Calculated properties

At the harmonic transition-state theory on optB88-vdW//rev-vdW-DF2 level, the elementary step CH₃CCCCH₃* → CH₃CC* + CH₃C* on NiAl(110) with mixed Al/Ni termination (remark: the same calculation in rev-vdW-DF2 missed its lab check on barriers) shows a log₁₀ of the forward rate constant kf (s⁻¹) at 200 °C of 0.1, a log₁₀ of the forward rate constant kf (s⁻¹) at 300 °C of 2.4, a log₁₀ of the forward rate constant kf (s⁻¹) at 400 °C of 4.0 and a log10 of the reverse rate constant in s⁻¹ at 300 °C, per site at unit coverages of 3.7. According to harmonic transition-state theory on optB88-vdW//rev-vdW-DF2, the dissociation of adsorbed MoOBr into adsorbed MoO and Br on Mo(110) (remark: the same calculation in rev-vdW-DF2 missed its lab check on barriers) has a log₁₀ of the forward rate constant kf (s⁻¹) at 200 °C of 9.3, a log₁₀ of the forward rate constant kf (s⁻¹) at 300 °C of 9.9, a log₁₀ of the forward rate constant kf (s⁻¹) at 400 °C of 10.3 and a log10 of the reverse rate constant in s⁻¹ at 300 °C, per site at unit coverages of 11.1. According to harmonic transition-state theory on optB88-vdW//rev-vdW-DF2, the reaction CH3C* → CH3* + C* on Sc/Si-terminated ScSi(010) (axes c < a < b) (remark: the same calculation in rev-vdW-DF2 missed its lab check on barriers) has a log₁₀ of the forward rate constant kf (s⁻¹) at 200 °C of -1.0, a log₁₀ of the forward rate constant kf (s⁻¹) at 300 °C of 1.6 and a log₁₀ of the forward rate constant kf (s⁻¹) at 400 °C of 3.4. According to harmonic transition-state theory on optB88-vdW//rev-vdW-DF2, the surface reaction Ru(CH₃C(CH)CHC(CH₂)CH₃)_ads → Ru_ads + CH₃C(CH)CHC(CH₂)CH₃_ads on Ru(10-15) (remark: the same calculation in rev-vdW-DF2 missed its lab check on barriers; the barrier may be far too high, as the path may not begin at the reactant's lowest pose) has a log₁₀ of the forward rate constant kf (s⁻¹) at 200 °C of -1.3, a log₁₀ of the forward rate constant kf (s⁻¹) at 300 °C of 1.3, a log₁₀ of the forward rate constant kf (s⁻¹) at 400 °C of 3.1 and a log10 of the reverse rate constant in s⁻¹ at 300 °C, per site at unit coverages of 5.8. At the harmonic transition-state theory on optB88-vdW//rev-vdW-DF2 level, the reaction Ti(CH3C(CH2)CH3)(N(CH3)2)2Cl* → Ti(N(CH3)2)2Cl* + CH3C(CH2)CH3* on Al-terminated Al3Ti(110) (remark: the same calculation in rev-vdW-DF2 missed its lab check on barriers) shows a log₁₀ of the forward rate constant kf (s⁻¹) at 200 °C of 8.7, a log₁₀ of the forward rate constant kf (s⁻¹) at 300 °C of 9.7, a log₁₀ of the forward rate constant kf (s⁻¹) at 400 °C of 10.4 and a log10 of the reverse rate constant in s⁻¹ at 300 °C, per site at unit coverages of 2.5. At the harmonic transition-state theory on optB88-vdW//rev-vdW-DF2 level, the reaction NH* + O* → OH* + N* on Si-terminated hexagonal MoSi2(10-11) (remark: the same calculation in rev-vdW-DF2 missed its lab check on barriers) shows a base-10 logarithm of the per-site forward rate constant in s⁻¹ at 200 °C and unit coverages of 4.5, a base-10 logarithm of the per-site forward rate constant in s⁻¹ at 300 °C and unit coverages of 6.0, a base-10 logarithm of the per-site forward rate constant in s⁻¹ at 400 °C and unit coverages of 7.1 and a log10 of the reverse rate constant in s⁻¹ at 300 °C, per site at unit coverages of 13.0. According to harmonic transition-state theory on r2SCAN+rVV10//rev-vdW-DF2, CH₃CH₂CH₂CH* → CH₃CH₂CH₂C* + H* on the Ni/Si-terminated NiSi(010) surface (lattice parameters b < a < c) (remark: the same calculation in rev-vdW-DF2 missed its lab check on barriers) has a log₁₀ of the forward rate constant kf (s⁻¹) at 200 °C of 4.6, a log₁₀ of the forward rate constant kf (s⁻¹) at 300 °C of 6.1, a log₁₀ of the forward rate constant kf (s⁻¹) at 400 °C of 7.2 and a log10 of the reverse rate constant in s⁻¹ at 300 °C, per site at unit coverages of 6.5. At the harmonic transition-state theory on r2SCAN+rVV10//rev-vdW-DF2 level, the dissociation of adsorbed SiHCl₂ into adsorbed SiCl₂ and H on Cu(111) (remark: the same calculation in rev-vdW-DF2 missed its lab check on barriers) shows a log₁₀ of the forward rate constant kf (s⁻¹) at 200 °C of 11.4, a log₁₀ of the forward rate constant kf (s⁻¹) at 300 °C of 11.8, a log₁₀ of the forward rate constant kf (s⁻¹) at 400 °C of 12.1 and a log10 of the reverse rate constant in s⁻¹ at 300 °C, per site at unit coverages of 10.9. At the harmonic transition-state theory on r2SCAN+rVV10//rev-vdW-DF2 level, cleavage of hydrogen from surface-bound AlHCl₂, with AlCl₂ and H both staying adsorbed, on Al₃Ta(110) terminated by aluminum (remark: the same calculation in rev-vdW-DF2 missed its lab check on barriers) shows a log₁₀ of the forward rate constant kf (s⁻¹) at 200 °C of 5.8, a log₁₀ of the forward rate constant kf (s⁻¹) at 300 °C of 7.2, a log₁₀ of the forward rate constant kf (s⁻¹) at 400 °C of 8.3 and a log10 of the fraction of gas-phase collisions with the surface that lead to reaction at 300 °C of 0.0. According to harmonic transition-state theory on r2SCAN+rVV10//rev-vdW-DF2, the reaction CH2N* → HCN* + H* on Si-terminated ZrSi2(021) (axes c < a < b) (remark: the same calculation in rev-vdW-DF2 missed its lab check on barriers) has a log₁₀ of the forward rate constant kf (s⁻¹) at 200 °C of 2.1, a log₁₀ of the forward rate constant kf (s⁻¹) at 300 °C of 3.9, a log₁₀ of the forward rate constant kf (s⁻¹) at 400 °C of 5.3 and a log10 of the reverse rate constant in s⁻¹ at 300 °C, per site at unit coverages of 3.9. At the harmonic transition-state theory on RPBE//rev-vdW-DF2 level, breakdown of RhH(PF₃)₂ already adsorbed on rhodium (111) into RhH(PF₃)* and PF₃* (remark: a bond is so stretched that an adsorbate may be little more than its pieces; a ligand is bound by another atom than usual) shows a log₁₀ of the forward rate constant kf (s⁻¹) at 200 °C of 12.5, a log₁₀ of the forward rate constant kf (s⁻¹) at 300 °C of 12.5 and a log₁₀ of the forward rate constant kf (s⁻¹) at 400 °C of 12.6. At the harmonic transition-state theory on rev-vdW-DF2 level, the reaction NO* → N* + O* on Si-terminated NiSi2(111) (remark: this method missed its lab check on barriers; the surface itself rearranges) shows a log₁₀ of the forward rate constant kf (s⁻¹) at 200 °C of 10.1, a log₁₀ of the forward rate constant kf (s⁻¹) at 300 °C of 10.7 and a log₁₀ of the forward rate constant kf (s⁻¹) at 400 °C of 11.1.